First-principles data

compound	symmetry	case	theory	result
tetragonal InAuCu$_{2}$Sn$_{8}$	I4/mmm, No. 139	-	DFT-PBEsol	lowest optical phonon frequency at Γ (imaginary shown as negative) 34.74 1/cm
monoclinic PbTiO$_{3}$	P2$_{1}$/m, No. 11	ε$_{biax}$ = -1.5% in the (100) plane	DD-PBE0+SOC	theoretical energy gap 4.2 eV